DFT-PBEsol run on Ga₃In₂P₅ in Cm, -2.4% [010] uniaxial strain finished: calculated electronic band gap = 1.0 eV; vs lab value: Ga0.6In0.4P (alloy, F-43m): band gap 1.85 eV (approximate, 30-35 nm film made by In ion implantation into GaP(111) and annealing)
DD-r²SCANH run on Te2SeSO8 in Cm finished: calculated electronic band gap = 5.0 eV
DFT-PBEsol run on Co₄Ge₃Ti in I4/mmm, (001)-plane biaxial strain: +2.4%, cell clamped out of plane finished: calculated electronic band gap = 0.0 eV
MS-B86bl run on CoHfSi in Pnma finished: calculated electronic band gap = 0.0 eV
DFT (LDA) run on Ag₃Pt in Pm3̄m, shear strain of +3.6% between the [001] and [110] directions finished: calculated electronic band gap = 0.0 eV
HSE12s run on Rh₇Zn in Fm3̄m finished: calculated electronic band gap = 0.0 eV
optPBE-vdW run on Ge₃HfO₈ in P1̄, ordering with P1̄ symmetry, 41% of pairs unlike finished: calculated electronic band gap = 2.7 eV
HSE06+D3 run on GaS₃Sb in R3m finished: calculated electronic band gap = 1.1 eV
hybrid DFT (HSE06) run on BeCu₂GeTe₄ in I4̄ finished: calculated electronic band gap = 0.8 eV
hybrid DFT (HSE06) run on OSSb₂Ta₂ in P1̄ finished: calculated electronic band gap = 0.0 eV
hybrid DFT (HSE06) run on titanium monocarbide in P6₃/mmc, pressure: 8 GPa finished: calculated electronic band gap = 0.0 eV
TM run on LaAgSeSO8 in P3m1, -2.4% biaxial strain in the (0001) plane finished: calculated electronic band gap = 3.0 eV